Calculated properties

formula & symmetry & system & functional & remark & result \\
\hline
VSi2 & P6222 & O migration by the interstitial mechanism, in the fastest direction, within the (001) plane & PBEsol + harmonic transition-state theory on rescaled r2SCAN geometries and vibrations & not checked against measurements; a lower path may have been missed & log₁₀ D (D in m²/s) at 100 °C -11.2; log₁₀ D (D in m²/s) at 400 °C -9.5; log₁₀ D (D in m²/s) at 800 °C -8.6; diffusion E$_a$ (local Arrhenius slope, 400 °C) 0.29 eV; log₁₀[D₀/(m² s⁻¹)] at 400 °C -7.3 \\
gallium zinc oxide (amorphous, 1 Ga per 2 Zn) & - & Zn atom (neighbours O at 1.90, 1.96 and 2.00 Å; H at 1.67 Å; nearest metal Zn at 3.01 Å; 1.67 Å from the defect) at interstitial H (charge -1; as H on metal; nearest metals Zn at 1.7 Å, Zn at 1.8 Å, Zn at 2.7 Å, Zn at 3.0 Å and Zn at 3.3 Å) & r2SCAN ΔSCF & not checked against measurements; a learned potential made the glass; usually not the lowest form at this charge; includes a lasting rearrangement of the glass; without the cell's charged background, about 0.2 eV higher per unit of positive charge & ΔBE(Zn 2p) relative to the Zn mean in the defect-free film -0.42 eV \\
ZrSiO4 & I41/amd & Al on Si's site next to Y on Zr's site, charge -1, spin 1/2, about Cs symmetry, nucleus: Si with 4 O at 1.62 to 1.63 Å, 3.51 Å from the atom with the most spin, mean of 2 alike & DD-PBE0 on HSE06 geometries & the isotropic part lacks core polarization & ²⁹Si Fermi contact term 1.24 MHz; silicon-29 dipolar hyperfine coupling constant (A∥ − A$_{iso}$)/2 -0.33 MHz \\
monoclinic HfO$_2$ & P2$_1$/c & Ta substituting for Hf paired with Ca substituting for Hf, charge -2, spin 1/2, about C1 symmetry, nucleus: Hf with 7 O at 2.05 to 2.24 Å, 3.41 Å from the atom with the most spin & DD-PBE0 on HSE06 geometries & - & Voronoi spin population of the atom 0.008 electrons \\